DFT results

| formula | symmetry | system | functional | remark | result |
|---|---|---|---|---|---|
| corundum (Al2O3) | - | Mo substitutional on Al (MoAl), charge +2, spin 1/2, about C1 symmetry, nucleus: Mo with 6 O at 1.81 to 2.02 Å, part of the defect and with the most spin | HSE06 | transition-metal guests' couplings missed their lab check; the orbital term is left out, and may be large | smallest-magnitude principal component of the molybdenum-95 hyperfine interaction 48.2 MHz; ⁹⁵Mo principal hyperfine coupling constant of intermediate magnitude 58.6 MHz; ⁹⁵Mo hyperfine A-tensor eigenvalue with the largest absolute value 162 MHz; ⁹⁵Mo Fermi-contact coupling AFC (core-polarization part) 19.1 MHz |
| GaAlSb2 | No. 115 | Pt substitutional on Ga (PtGa), ordered alloy, chemical potentials referenced to the elemental phases | HSE06 | a hybrid suits this metal reservoir poorly; not checked against measurements | midgap formation energy 1.31 eV; favoured charge state with the Fermi energy at the middle of the band gap -1 e; defect formation energy at the valence band maximum (q = -1) 1.85 eV; defect formation energy at the valence band maximum (q = -2) 2.76 eV |
| diamond (C) | - | Tc at a substitutional site (TcC), charge +1, spin 1, about Td symmetry, nucleus: C with 4 C at 1.54 Å, 3.57 Å from the atom with the most spin, mean of 6 alike | DD-PBE0 on HSE06 geometries | - | A_iso(¹³C) 0.12 MHz; ¹³C anisotropic hyperfine parameter b (A∥ = a + 2b) 0.45 MHz; Voronoi atomic spin population ρ 0.000 electrons |
| amorphous indium gallium oxide with an atomic In:Ga ratio of 1:5 | - | O atom (bonded to 1 In and 2 Ga; 3.02 Å from the defect) at interstitial H (charge -1; as H on metal; nearest metals Ga at 1.5 Å, Ga at 2.7 Å, Ga at 2.8 Å, Ga at 2.9 Å and Ga at 3.1 Å) | r²SCAN | such values missed their lab check; a learned potential made the glass; usually not the lowest form at this charge | C_Q(¹⁷O) 6.14 MHz; electric field gradient asymmetry parameter 0.40 |